[r2SCAN] La3Rh2Ga3 (P-62m): partial DOS of La 5d states at E_F per eV and La atom = 0.74, partial DOS of La 4f states at E_F per eV and La atom = 0.11, partial DOS of Rh 4d states at E_F per eV and Rh atom = 0.43, partial DOS of Ga 4s states at E_F per eV and Ga atom = 0.029, partial DOS of Ga 4p states at E_F per eV and Ga atom = 0.89
[r2SCAN] Hf3Ni8Cu (R3m): partial DOS of Hf 5d states at E_F per eV and Hf atom = 0.60, partial DOS of Ni 3d states at E_F per eV and Ni atom = 0.64, partial DOS of Cu 3d states at E_F per eV and Cu atom = 0.10
[r2SCAN] Mo3Al2C (P4132): partial DOS of Mo 4d states at E_F per eV and Mo atom = 1.06, partial DOS of Al 3p states at E_F per eV and Al atom = 0.11, partial DOS of C 2p states at E_F per eV and C atom = 0.073
[r2SCAN] NbCoNi4 (F-43m): partial DOS of Nb 4d states at E_F per eV and Nb atom = 0.48, partial DOS of Co 3d states at E_F per eV and Co atom = 0.28, partial DOS of Ni 3d states at E_F per eV and Ni atom = 0.35
[r2SCAN] Ra3Re2O9 (R-3m): partial DOS of Ra 6d states at E_F per eV and Ra atom = 0.038, partial DOS of Re 5d states at E_F per eV and Re atom = 0.86, partial DOS of O 2p states at E_F per eV and O atom = 0.13
[r2SCAN] YPd4P2 (Pnma): partial DOS of Y 4d states at E_F per eV and Y atom = 0.36, partial DOS of Pd 4d states at E_F per eV and Pd atom = 0.23, partial DOS of P 3p states at E_F per eV and P atom = 0.32
[r2SCAN] Hf4Zr3N8 (C2/m): partial DOS of Hf 5d states at E_F per eV and Hf atom = 0.26, partial DOS of Zr 4d states at E_F per eV and Zr atom = 0.43, partial DOS of N 2p states at E_F per eV and N atom = 0.079
[r2SCAN] Y5AlGe5 (Cmcm): partial DOS of Y 4d states at E_F per eV and Y atom = 0.66, partial DOS of Al 3p states at E_F per eV and Al atom = 0.12, partial DOS of Ge 4s states at E_F per eV and Ge atom = 0.017, partial DOS of Ge 4p states at E_F per eV and Ge atom = 0.22
[r2SCAN] Ba3Rh2ZrO9 (P63/mmc): partial DOS of Ba 5d states at E_F per eV and Ba atom = 0.042, partial DOS of Rh 4d states at E_F per eV and Rh atom = 0.97, partial DOS of Zr 4d states at E_F per eV and Zr atom = 0.032, partial DOS of O 2p states at E_F per eV and O atom = 0.19
[r²SCAN+rVV10] SrGeP (P4/nmm): partial DOS of Sr 4d states at E_F per eV and Sr atom = 0.14, partial DOS of Ge 4s states at E_F per eV and Ge atom = 0.049, partial DOS of Ge 4p states at E_F per eV and Ge atom = 0.38, partial DOS of P 3p states at E_F per eV and P atom = 0.31
[r2SCAN] MnNi5Al4 (P4/mmm): partial DOS of Mn 3d states at E_F per eV and Mn atom = 0.24, partial DOS of Ni 3d states at E_F per eV and Ni atom = 0.53, partial DOS of Al 3p states at E_F per eV and Al atom = 0.24
[r2SCAN] Sc2Ir3Ga9 (Cmcm): partial DOS of Sc 3d states at E_F per eV and Sc atom = 0.54, partial DOS of Ir 5d states at E_F per eV and Ir atom = 0.29, partial DOS of Ga 4s states at E_F per eV and Ga atom = 0.025, partial DOS of Ga 4p states at E_F per eV and Ga atom = 0.16
[r2SCAN] Pd2CuGa (I4/mmm): partial DOS of Pd 4d states at E_F per eV and Pd atom = 0.14, partial DOS of Cu 3d states at E_F per eV and Cu atom = 0.11, partial DOS of Ga 4s states at E_F per eV and Ga atom = 0.057, partial DOS of Ga 4p states at E_F per eV and Ga atom = 0.32
[r2SCAN] Zr2VN2 (C2/m): partial DOS of Zr 4d states at E_F per eV and Zr atom = 0.31, partial DOS of V 3d states at E_F per eV and V atom = 1.01, partial DOS of N 2p states at E_F per eV and N atom = 0.087
[r2SCAN] Ti3Mo2Ir (Cmmm): partial DOS of Ti 3d states at E_F per eV and Ti atom = 0.67, partial DOS of Mo 4d states at E_F per eV and Mo atom = 0.98, partial DOS of Ir 5d states at E_F per eV and Ir atom = 0.21
[r2SCAN] Mn6FeSnN2 (P4/mmm): partial DOS of Mn 3d states at E_F per eV and Mn atom = 0.37, partial DOS of Fe 3d states at E_F per eV and Fe atom = 0.36, partial DOS of Sn 5s states at E_F per eV and Sn atom = 0.036, partial DOS of Sn 5p states at E_F per eV and Sn atom = 0.27, partial DOS of N 2p states at E_F per eV and N atom = 0.12
[r2SCAN] CaY2Au4Al (R-3m): partial DOS of Ca 3d states at E_F per eV and Ca atom = 0.28, partial DOS of Y 4d states at E_F per eV and Y atom = 0.87, partial DOS of Au 5d states at E_F per eV and Au atom = 0.076, partial DOS of Al 3p states at E_F per eV and Al atom = 0.54
[r2SCAN] Au8Ga (Immm): partial DOS of Au 5d states at E_F per eV and Au atom = 0.098, partial DOS of Ga 4s states at E_F per eV and Ga atom = 0.15, partial DOS of Ga 4p states at E_F per eV and Ga atom = 0.48
[r2SCAN] Sc6Ni5Ge (Cmmm): partial DOS of Sc 3d states at E_F per eV and Sc atom = 0.54, partial DOS of Ni 3d states at E_F per eV and Ni atom = 0.55, partial DOS of Ge 4s states at E_F per eV and Ge atom = 0.026, partial DOS of Ge 4p states at E_F per eV and Ge atom = 0.47
[r2SCAN] MoNi3Pt (P-1): partial DOS of Mo 4d states at E_F per eV and Mo atom = 0.87, partial DOS of Ni 3d states at E_F per eV and Ni atom = 1.17, partial DOS of Pt 5d states at E_F per eV and Pt atom = 0.58
[r2SCAN] V2WMo2 (C2/m): partial DOS of V 3d states at E_F per eV and V atom = 0.65, partial DOS of W 5d states at E_F per eV and W atom = 0.31, partial DOS of Mo 4d states at E_F per eV and Mo atom = 0.28
[r²SCAN+rVV10] La4PtAsS2 (P2/m): partial DOS of La 5d states at E_F per eV and La atom = 0.96, partial DOS of La 4f states at E_F per eV and La atom = 0.082, partial DOS of Pt 5d states at E_F per eV and Pt atom = 0.14, partial DOS of As 4s states at E_F per eV and As atom = 0.002, partial DOS of As 4p states at E_F per eV and As atom = 0.088, partial DOS of S 3p states at E_F per eV and S atom = 0.043
[r2SCAN] VCrRuAl (F-43m): partial DOS of V 3d states at E_F per eV and V atom = 0.66, partial DOS of Cr 3d states at E_F per eV and Cr atom = 0.75, partial DOS of Ru 4d states at E_F per eV and Ru atom = 0.46, partial DOS of Al 3p states at E_F per eV and Al atom = 0.10
[r2SCAN] BaGaAl3 (I4mm): partial DOS of Ba 5d states at E_F per eV and Ba atom = 0.24, partial DOS of Ga 4s states at E_F per eV and Ga atom = 0.025, partial DOS of Ga 4p states at E_F per eV and Ga atom = 0.19, partial DOS of Al 3p states at E_F per eV and Al atom = 0.17